* Tl3SeF (space group P21/m): MS0 (remark: doubtful: it includes the strain energy of another functional's geometry) enthalpy of formation -0.81 eV per atom
* Zr3Au3Cu2 (space group P-62m): SOGGA (remark: doubtful: it includes the strain energy of another functional's geometry) enthalpy of formation -0.39 eV per atom